Nb3 O6 Y1 [P-62m, no. 189] / r²SCAN / formation enthalpy: -3.0 eV atom⁻¹
Bi3 Ni3 O11 [Pn-3, no. 201] / r²SCAN / formation enthalpy: -1.1 eV atom⁻¹